Formula	Symmetry	Functional	Result	observed
Li2MgCd3Sc2Te8	C2, monoclinic	r2SCANh	calculated band gap 2.6 eV	-
tetragonal palladium(II) sulfide	-	hybrid DFT (HSE06)	calculated largest eigenvalue gap in the neighborhood of the Fermi level 0.878 eV; calculated E_gap (HOMO-LUMO) 0.878 eV	band gap = 1.6 eV